Crystal, Space group, Case, Method, Remark, Result
Ga3 Pt2, "R-3m, No. 166", -, r2SCAN+rVV10, -, mass density 13.08 g cm⁻³; energy of cohesion 4.59 eV per atom; N(EF) 0.279 per eV per atom
C6 N22 Si6 Zr21, "P-3m1, No. 164", (0001) slab, DFT-PBEsol, -, specific surface energy 3.2 J m-2
Gd1 O28 Sn2 Ta1 V8, "P21/c, No. 14", -, DFT-r2SCAN, -, atomic volume 17 Å3/atom
Au1 B1 Ca1 F10, "R-3, No. 148", -, DFT-HSE06, -, computed band gap 4.2 eV
Si39C41, P-4, -, DFT-r2SCAN, -, G 205 GPa; Young modulus 475 GPa
Ag2Ta6N5, P-3m1, -, DFT (LDA), -, atomic volume 12 Å3/atom
Te5 Ti1, "Cmcm, No. 63", -, r2SCAN+D4, -, G 12 GPa; Young modulus 30 GPa
Al1 Li1 Sb2 Se2 Sr3, "P2/m, No. 10", -, r2SCANh, -, net magnetization 0.0 μB per atom
Al1 Ge2 In1 Se2, "R3m, No. 160", "(0001) slab, against: TiO2", "HSE06, as a correction to r2SCAN+rVV10", from the mean of two unlike faces, ionisation potential at the HSE06 level 5.29 eV; HSE06 electron affinity 4.00 eV
Mg1 S2 Zn1, "Pna21, No. 33", -, DFT-HSE06, -, atomic volume 21 Å3/atom
HgAl4, Pmmn, (001) surface, DFT-r2SCAN, -, work function 4.2 eV
CdF2·2H2O, "C2221, No. 20", -, r2SCAN+rVV10, -, bulk modulus K 59 GPa